Computed values

Within HSE, chalcopyrite zinc germanium arsenide is found to have a calculated energy gap of 1.04 eV. Measurements on it find a band gap of 1.16 eV (chalcopyrite).

Within HSE, CaHfSiO5 (C2/c) is found to have a calculated energy gap of 6.71 eV.

Within HSE, Na2CaCu2Ge2Se6 (C2) is found to have a calculated energy gap of 2.41 eV.

Within r2SCAN+rVV10, Li2Mg3BeIn2Te8 (P1) is found to have a calculated energy gap of 2.08 eV.

CsAgHg2Si2Te6 (P-1) was studied in r2SCAN+rVV10, where its calculated energy gap equals 1.27 eV.

LuP2O2N3 (P2_1/c) was studied in r²SCAN, where its calculated energy gap equals 3.84 eV.

Within r2SCANh, BaAg7FeV7F48 (C2/m) is found to have a calculated energy gap of 1.07 eV.

Within HSE, Se2S7 (P31) is found to have a calculated energy gap of 2.76 eV.

Within r²SCAN, MgHf2O5 (Cmcm) is found to have a calculated energy gap of 5.45 eV.

K7LiSi8 (Pa-3) was studied in HSE, where its calculated energy gap equals 2.34 eV.

La2WO6 (Ccce) was studied in DD-r2SCANH with spin-orbit coupling, where its calculated energy gap equals 5.50 eV.

Within HSE, PbZn11S12 (C2) is found to have a calculated energy gap of 2.12 eV.